{"formula": "Mg4Mn4Si3Ge", "sg": "I4mm", "xc": "SevenNet-0 (machine-learned potential)", "remark": "not the ground state", "vt (polycrystal) [km/s]": 2.113, "elastic Debye temperature θD [K]": 285.2}
{"formula": "Nb2V3Zn", "sg": "Amm2", "xc": "PET-OMAD-S (machine-learned potential)", "vt (polycrystal) [km/s]": 2.099, "elastic Debye temperature θD [K]": 289.1}
{"formula": "TaV5Pd4", "sg": "Cmmm", "xc": "PET-MAD-S 1.6 (machine-learned potential)", "vt (polycrystal) [km/s]": 2.386, "elastic Debye temperature θD [K]": 327.8}
{"formula": "Pr2Mn4Si3Ge", "sg": "Amm2", "xc": "MACE-MPA-0 (machine-learned potential)", "vt (polycrystal) [km/s]": 3.122, "elastic Debye temperature θD [K]": 397.7}